DFT results

According to r2SCAN meta-GGA, MgCdZnTe3 [R3m] (remark: without LO-TO splitting) has a highest optical phonon frequency at Γ of 265 cm⁻¹. At the M11-L level, tetragonal MgY$_{2}$GeN$_{4}$ [I-42m] shows a reciprocal of the direction-averaged inverse hole effective mass of 1.923 m0. At the optB88-vdW level, zinc-blende boron phosphide [F-43m] (-2.4% uniaxial strain along [001]) shows an energy relative to the unstrained structure of 6.699 meV atom⁻¹ and a uniaxial tensile stress (negative in compression) of -7.341 GPa. According to r2SCAN meta-GGA, hexagonal TiIrGe [P-6m2] (+1.5% uniaxial strain along [0001]) has a cell volume per atom of 15 Å^3/atom.